[LAK on r²SCAN geometries] non-crystalline In-Zn oxide of metal composition In:Zn = 5:1, O atom (bonded to 3 In; 3.73 Å from the defect) at interstitial H (charge -1; as a hydroxyl; nearest metals In at 2.5 Å, In at 2.6 Å, In at 2.6 Å, In at 2.8 Å and In at 2.9 Å) (remark: such values missed their lab check; a learned potential made the glass; it may ionize in a larger cell; metals trap two of the electrons, and in HSE06 such forms are almost never as stable as charge +1): electric quadrupole coupling constant C_Q of the O-17 nucleus = 3.83 MHz
[HISS] Al vacancy near the interface of a SiO2 layer on the polar faces of Al0.25Ga0.75N, 3.1 Å into the Al0.25Ga0.75N from interface 1, the metal face, (0001), of Al0.25Ga0.75N against SiO2, at a site bonded to 4 N, Fermi level at the VBM of Al0.25Ga0.75N, against fcc Al (remark: one site in one model; the defect moves or rebonds away from this site; not converged with the cell's size; an unsure charge correction; a hybrid's energy for a metal is a doubtful reference; not checked against measurements): E_form(q = +4) = 5.32 eV
[r²SCAN on HSE06 geometries] zircon-type HfSiO4, defect pair of a vacancy on the hafnium sublattice and titanium at the hafnium position, charge -1, spin 1/2, about C1 symmetry, nucleus: Ti with 7 O at 1.81 to 2.15 Å, part of the defect, 4.0 Å from the atom with the most spin (remark: transition-metal guests' couplings missed their lab check; this charge is never the stable one; in a test radical the isotropic part was over 25% off the all-electron value): isotropic HFCC of titanium-47 = 0.01 MHz, dipolar hyperfine constant T for ⁴⁷Ti (A∥ = a_iso + 2T) = -0.06 MHz
[PBEsol ΔSCF on r²SCAN+rVV10 geometries] pristine wurtzite ZnO(10-10), C atom (in C4H10AlO; bonded to 3 H and Al) of the adsorbed product of the step AlMe2(OiPr) → AlMe(OiPr)* + Me*, adsorbed at an areal density of 0.75/nm² (remark: not checked against measurements; the product may have lower forms): ΔEB(C 1s) relative to gaseous Me2AlOiPr (reference C bound to 3 H and Al) = -0.91 eV